Computed values

Within transition-state theory on HSE06//r2SCAN+rVV10 with r2SCAN+rVV10's prefactor, a single Sn adatom on bare β-Si3N4(0001) (remark: the same calculation in r2SCAN+rVV10 missed its lab check on barriers; the surface is metastable, as it has a lower form) is found to have a rate per path of hopping in the easiest direction (25 °C) of 0.00015 s⁻¹, a rate per path of hopping in the easiest direction (100 °C) of 0.27 s⁻¹, a rate per path of hopping in the easiest direction (250 °C) of 1400 s⁻¹ and a rate per path of hopping in the easiest direction (400 °C) of 160000 s⁻¹.

Within transition-state theory on r2SCAN+rVV10 with PBEsol's prefactor, a Na adatom on Mo(100) (remark: this method missed its lab check on barriers; the slab's magnetism may be an artefact) is found to have a rate per path of hopping in the easiest direction (25 °C) of 4e+10 s⁻¹ and a rate per path of hopping in the easiest direction (100 °C) of 8.7e+10 s⁻¹.

Within transition-state theory on r2SCAN+rVV10, a single Sb adatom on monolayer 1T-HfS2 (remark: this method missed its lab check on barriers; may depend on the cell and k-mesh; the prefactor is assumed, and may be tenfold off) is found to have a rate per path of hopping in the easiest direction (25 °C) of 1.4e+09 s⁻¹, a rate per path of hopping in the easiest direction (100 °C) of 9.7e+09 s⁻¹, a rate per path of hopping in the easiest direction (250 °C) of 9.3e+10 s⁻¹ and a rate per path of hopping in the easiest direction (400 °C) of 3.4e+11 s⁻¹.

a Sb adatom on Pt(100) was studied in transition-state theory on r2SCAN+rVV10 (remark: this method missed its lab check on barriers), where its rate per path of hopping in the easiest direction (25 °C) equals 5.7e-09 s⁻¹, its rate per path of hopping in the easiest direction (100 °C) equals 8.1e-05 s⁻¹, its rate per path of hopping in the easiest direction (250 °C) equals 4.4 s⁻¹ and its rate per path of hopping in the easiest direction (400 °C) equals 1800 s⁻¹.

Within transition-state theory on PBEsol with r2SCAN+rVV10's prefactor, an Os adatom on Au(100) (remark: the same calculation in r2SCAN+rVV10 missed its lab check on barriers; the adatom is metastable, as it's lower once it enters or rearranges the surface) is found to have a rate per path of hopping in the easiest direction (25 °C) of 1.1e-16 s⁻¹, a rate per path of hopping in the easiest direction (100 °C) of 5.8e-11 s⁻¹, a rate per path of hopping in the easiest direction (250 °C) of 0.00020 s⁻¹ and a rate per path of hopping in the easiest direction (400 °C) of 0.85 s⁻¹.

Within transition-state theory on PBEsol with r2SCAN+rVV10's prefactor, a single Cu adatom on the Al_0.75Ti_0.25 top layer of Al(111) (remark: not checked against measurements; the adatom is metastable, as it's lower once it enters or rearranges the surface; the added element's arrangement is assumed) is found to have a rate per path of hopping in the easiest direction (25 °C) of 8.3e+08 s⁻¹, a rate per path of hopping in the easiest direction (100 °C) of 3.9e+09 s⁻¹, a rate per path of hopping in the easiest direction (250 °C) of 2.2e+10 s⁻¹ and a rate per path of hopping in the easiest direction (400 °C) of 5.8e+10 s⁻¹.

Within transition-state theory on rev-vdW-DF2 with r2SCAN+rVV10's prefactor, a single osmium adatom on the bare NiSi(010) surface indexed in the Pnma setting with b as the smallest lattice parameter (remark: the same calculation in r2SCAN+rVV10 missed its lab check on barriers; the thin slab distorts; the surface is metastable, as it has a lower form; the prefactor is assumed, and may be tenfold off) is found to have a rate per path of hopping in the easiest direction (25 °C) of 1.6e-11 s⁻¹, a rate per path of hopping in the easiest direction (100 °C) of 8.5e-07 s⁻¹, a rate per path of hopping in the easiest direction (250 °C) of 0.20 s⁻¹ and a rate per path of hopping in the easiest direction (400 °C) of 200 s⁻¹.

Within transition-state theory on PBEsol with r2SCAN+rVV10's prefactor, a Sn adatom on Ta(110) (remark: the same calculation in r2SCAN+rVV10 missed its lab check on barriers) is found to have a rate per path of hopping in the easiest direction (25 °C) of 7.6e+07 s⁻¹, a rate per path of hopping in the easiest direction (100 °C) of 5.9e+08 s⁻¹, a rate per path of hopping in the easiest direction (250 °C) of 6e+09 s⁻¹ and a rate per path of hopping in the easiest direction (400 °C) of 2.2e+10 s⁻¹.

a single Pt adatom on Cu(110) was studied in transition-state theory on RPBE with r2SCAN+rVV10's prefactor (remark: the same calculation in r2SCAN+rVV10 missed its lab check on barriers), where its rate per path of hopping in the easiest direction (25 °C) equals 39000 s⁻¹, its rate per path of hopping in the easiest direction (100 °C) equals 1.4e+06 s⁻¹, its rate per path of hopping in the easiest direction (250 °C) equals 7.8e+07 s⁻¹ and its rate per path of hopping in the easiest direction (400 °C) equals 7.3e+08 s⁻¹.

a Co adatom on Ir(110) was studied in transition-state theory on r2SCAN+rVV10 with PBEsol's prefactor (remark: this method missed its lab check on barriers; the slab's magnetism may be an artefact), where its rate per path of hopping in the easiest direction (25 °C) equals 14 s⁻¹, its rate per path of hopping in the easiest direction (100 °C) equals 2500 s⁻¹, its rate per path of hopping in the easiest direction (250 °C) equals 910000 s⁻¹ and its rate per path of hopping in the easiest direction (400 °C) equals 2.4e+07 s⁻¹.

Within transition-state theory on r2SCAN+rVV10, a single Na adatom on one-layer MoSe2 (remark: this method missed its lab check on barriers; may depend on the cell and k-mesh; only a scale, as the barrier is under 3 kT) is found to have a rate per path of hopping in the easiest direction (250 °C) of 2.4e+11 s⁻¹ and a rate per path of hopping in the easiest direction (400 °C) of 4e+11 s⁻¹.

Within transition-state theory on PBEsol with r2SCAN+rVV10's prefactor, a lone Fe adatom on the H-terminated 4H-SiC(0001) surface, one H per top-layer Si (remark: the same calculation in r2SCAN+rVV10 missed its lab check on barriers; the search for paths was incomplete; a saddle lies slightly off the traced path) is found to have a rate per path of hopping in the easiest direction (25 °C) of 0.00085 s⁻¹, a rate per path of hopping in the easiest direction (100 °C) of 1.4 s⁻¹, a rate per path of hopping in the easiest direction (250 °C) of 6300 s⁻¹ and a rate per path of hopping in the easiest direction (400 °C) of 670000 s⁻¹.

a Cr adatom on Ru(10-10) was studied in transition-state theory on RPBE with PBEsol's prefactor (remark: the same calculation in r2SCAN+rVV10 missed its lab check on barriers; the slab's magnetism may be an artefact; only a scale, as the barrier is under 3 kT), where its rate per path of hopping in the easiest direction (400 °C) equals 3.1e+11 s⁻¹.

the F adatom on single-layer 1T-HfSe2 was studied in transition-state theory on PBEsol with r2SCAN+rVV10's prefactor (remark: the same calculation in r2SCAN+rVV10 missed its lab check on barriers), where its rate per path of hopping in the easiest direction (25 °C) equals 0.085 s⁻¹, its rate per path of hopping in the easiest direction (100 °C) equals 49 s⁻¹, its rate per path of hopping in the easiest direction (250 °C) equals 68000 s⁻¹ and its rate per path of hopping in the easiest direction (400 °C) equals 3.8e+06 s⁻¹.

an adsorbed Ta monomer on Ti(0001) stretched biaxially by 3% was studied in transition-state theory on PBEsol (remark: not checked against measurements; functionals disagree on its spin; the prefactor is assumed, and may be tenfold off; only a scale, as the barrier is under 3 kT), where its rate per path of hopping in the easiest direction (100 °C) equals 5.9e+11 s⁻¹, its rate per path of hopping in the easiest direction (250 °C) equals 1.7e+12 s⁻¹ and its rate per path of hopping in the easiest direction (400 °C) equals 3.4e+12 s⁻¹.

Within transition-state theory on RPBE with PBEsol's prefactor, a Zr adatom on Rh(111) (remark: the same calculation in r2SCAN+rVV10 missed its lab check on barriers) is found to have a rate per path of hopping in the easiest direction (25 °C) of 5.5e+07 s⁻¹, a rate per path of hopping in the easiest direction (100 °C) of 4.7e+08 s⁻¹, a rate per path of hopping in the easiest direction (250 °C) of 5.3e+09 s⁻¹ and a rate per path of hopping in the easiest direction (400 °C) of 2e+10 s⁻¹.